orthorhombic RbC (Immm)
functional: MS1
volume per atom: 31.2 Å^3/atom

rhombohedral Cd2HgBe2Te5 (R3m)
functional: DFT-PBEsol
remark: without LO-TO splitting
ω_max(Γ): 466 cm-1

rhombohedral Mg4SeTe3 (R3m)
functional: DFT-r2SCAN
mass density: 3.647 g cm⁻³
average nearest-neighbor distance: 2.710 Å
unit-cell edge length a: 4.478 Å
lattice constant c: 43.97 Å
mean distance between the selenium site and the 4 closest atoms: 2.652 Å

triclinic AgSnI3 (P1)
functional: SevenNet-l3i5+D3(BJ) (machine-learned potential)
remark: doubtful; without LO-TO splitting
ω_max(Γ): 112 cm-1

monoclinic Hg3ZnTe4 (Pm), uniaxial strain ε = -3.6% along [100]
functional: GAM
remark: without LO-TO splitting
ω_max(Γ): 149 cm-1

tetragonal Ti8Mo2CuNi (I4/mmm)
functional: DFT-r2SCAN
mass density: 6.233 g cm⁻³
average nearest-neighbor distance: 2.673 Å
unit-cell edge length a: 4.424 Å
lattice constant c: 18.98 Å
mean distance between the copper site and the 8 closest atoms: 2.659 Å

BaCa2Bi2 (P-3m1)
functional: DFT-r2SCAN
computed smallest direct gap: 1.727 eV

orthorhombic Ca2Au3Si (Pmm2), at the lattice parameters of Sr2Au3Si
functional: DFT-r2SCAN
electronic DOS in a window of about ±0.2 eV centered on the Fermi energy: 0.452 states/eV per atom
orientationally averaged unscreened plasma frequency: 4.672 eV
ρ × λ (directional average): 16.59 10⁻¹⁶ Ω m²